Simulation summary

| Formula | System | Theory | Remark | Quadrupole coupling C_Q of ¹⁷O [MHz] |
|---|---|---|---|---|
| InGaZnO4 in the amorphous phase | O atom (bonded to 1 In, 1 Ga and 1 Zn; 2.60 Å from the defect) at interstitial H (charge -1; as H on metal; nearest metals Zn at 1.7 Å, Ga at 1.7 Å, Ga at 3.1 Å, In at 3.4 Å and In at 3.4 Å) | LAK on r2SCAN geometries | such values missed their lab check; a learned potential made the glass; usually not the lowest form at this charge; includes a lasting rearrangement of the glass | 4.50 |